With SevenNet-0 (machine-learned potential), we obtain for Ba3CaCo2Na2N2 in Fmmm an elastic-constant Debye temperature TD of 214.9 K.
With DFT-r2SCAN, we obtain for the (100) surface of TaNb2Ge2 in P4/mbm (10.2 Å film) a work function Φ of 4.30 eV.
With DFT-r2SCAN, we obtain for BiSO3F in P21/m, monoclinic a formation energy from the elements of -1.55 eV/atom.
With DFT-r2SCAN, we obtain for a (100)-oriented intermetallic WCoPt2 surface in I4/mmm, tetragonal (3.8 Å slab) a D(E) averaged from about 0.2 eV below to about 0.2 eV above EF of 0.589 states/eV per atom, a spin polarization near EF of -9.20 % and a largest local magnetic moment (spin contribution) of 1.996 μB.
With DFT-r2SCAN, we obtain for Ag2CdSiTe4 in Fmm2 a volume per atom of 31.5 Å3/atom.
Calculations on bismuth diselenide (BiSe2) in C2/m, monoclinic with r2SCAN+D3(BJ) yield a theoretical lowest direct band-gap energy E_dir of 1.020 eV.
With DFT-HSE06, we obtain for a (100) slab of niobium cobalt phosphide (NbCoP) in Pnma, orthorhombic (9.1 Å slab) a work function Φ of 4.76 eV.
Calculations on BaSrPbF6 in Imm2 with DFT-r2SCAN yield a density of 5.689 g/cm³, an avg. NN distance rNN of 2.538 Å, a cell parameter a of 4.226 Å, a cell parameter along the b axis of 5.975 Å, a lattice parameter c of 12.63 Å and a mean interatomic distance between barium and its 8 nearest neighbouring atoms of 2.648 Å.
With PET-OMAD-S (machine-learned potential), we obtain for intermetallic Au2In in Cmc21, orthorhombic a softest optical mode frequency at q = 0 (negative if unstable) of 36.00 cm⁻¹.
With PET-OMAD-S (machine-learned potential), we obtain for Ca4BiTe2Br in I4/mmm, tetragonal a volume per atom of 31.0 Å3/atom.
Calculations on BiPTe in Pnma with DFT-HSE06 (remark: doubtful: it includes the strain energy of another functional's geometry) yield a formation energy from the elements of 0.09 eV/atom.
With PET-OMat-S (machine-learned potential), we obtain for HfTaC2 in P4/nmm a bulk elastic modulus of 269 GPa.